With PET-OMat-S (machine-learned potential), we obtain for Ti$_{2}$ZrN$_{3}$ in Immm, No. 71 an isotropic shear modulus μ (Hill approximation) of 135.9 GPa, an aggregate Young's modulus Y (VRH) of 344.7 GPa, a Poisson's ratio ν$_{H}$ in the Hill approximation of 0.268, a polycrystalline longitudinal elastic wave velocity v$_{l}$ of 8.448 km/s, a S-wave velocity of the polycrystalline material of 4.757 km/s and a Debye temperature derived from elastic moduli of 718.4 K.

Calculations on Sn$_{2}$NiPtHf$_{2}$ in R3m, No. 160 with PET-OMat-S (machine-learned potential) yield an isotropic shear modulus μ (Hill approximation) of 70.06 GPa, an aggregate Young's modulus Y (VRH) of 178.4 GPa, a C11 of 221.7 GPa, a C12 of 88.61 GPa, a C13 of 83.11 GPa and a C33 of 228.0 GPa.

With LDA, we obtain for Cu$_{2}$BrCl in P$\bar{4}$m2, No. 115 an isotropic shear modulus μ (Hill approximation) of 10.32 GPa, an aggregate Young's modulus Y (VRH) of 29.45 GPa, a Poisson's ratio ν$_{H}$ in the Hill approximation of 0.426, a polycrystalline longitudinal elastic wave velocity v$_{l}$ of 3.962 km/s, a S-wave velocity of the polycrystalline material of 1.419 km/s and a Debye temperature derived from elastic moduli of 177.9 K.

Calculations on ZnCdO$_{2}$ in P3m1, No. 156 with GGA-PBEsol (remark: doubtful) yield an isotropic shear modulus μ (Hill approximation) of 24.26 GPa, an aggregate Young's modulus Y (VRH) of 68.07 GPa, a C11 of 143.8 GPa, a C12 of 93.45 GPa, a C13 of 97.99 GPa and a C33 of 200.2 GPa.